Computed values

NiO(OH) in #8
functional: r²SCAN+U
shear modulus: 51 GPa
Young's modulus: 133 GPa

ScWCu2C in P1
functional: DFT (r2SCAN)
formation energy: -0.18 eV per atom

Nb2V5MnSiB4 in Imm2
functional: DFT (r2SCAN)
calculated band gap: 0.00 eV

Fe2Al2Ge in #139
functional: DFT (r2SCAN)
density: 6.31 g/cm³
energy above competing phases: 156 meV/atom
cohesive energy: 4.12 eV/atom
states at Fermi level: 0.28 per eV per atom

Ba4Zn3Fe2Si3O16 in #4
functional: DFT (r2SCAN)
density: 4.73 g/cm³
energy above competing phases: 18 meV/atom
cohesive energy: 5.54 eV/atom

CuZn3O3 in #36
functional: DFT (r2SCAN)
formation energy: -1.35 eV per atom

La3Os3O11 in #201
functional: DFT (r2SCAN)
volume: 12.4 Å³ per atom

Mn3IrAl in P212121, (001) surface
functional: DFT (r2SCAN)
surface energy: 2.00 J/m²

MgBe3SiP4 in #186
functional: DFT (r2SCAN)
calculated band gap: 0.52 eV

Y2Te2S in Pnma
functional: r²SCAN+rVV10
density: 5.72 g/cm³
energy above competing phases: 81 meV/atom
cohesive energy: 5.21 eV/atom

BaGeTeO6 in #149
functional: hybrid DFT (HSE06)
calculated band gap: 5.03 eV

WZn3As4 in P-1
functional: r²SCAN+rVV10
volume: 19.2 Å³ per atom